With collision-limit rate theory on ωB97M-V//ωB97X-D3(BJ) (ωB97X-V for some structures), we obtain for the protolytic ligand substitution of MoCl5(g) with CH3C(O)OH(g) that produces Mo(CH3C(O)O)Cl4(g) and releases HCl(g) (remark: this method missed its lab check on rates; no saddle was found, and the real rate may be far lower) a log10 of an upper limit on the reaction probability per collision at 400 °C in the high-pressure limit of -0.1.
Calculations on the vapor-phase conversion of Ta(CH3)4Cl and Al(CH3)3 into Ta(CH3)5 and Al(CH3)2Cl by exchange of ligands with collision-limit rate theory on ωB97M-V//ωB97X-D3(BJ) (remark: not checked against measurements; no saddle was found, and the real rate may be far lower) yield a log10 of an upper limit on the reaction probability per collision at 100 °C in the high-pressure limit of -2.2, a log10 of an upper limit on the reaction probability per collision at 200 °C in the high-pressure limit of -1.7, a log10 of an upper limit on the reaction probability per collision at 300 °C in the high-pressure limit of -1.4 and a log10 of an upper limit on the reaction probability per collision at 400 °C in the high-pressure limit of -1.1.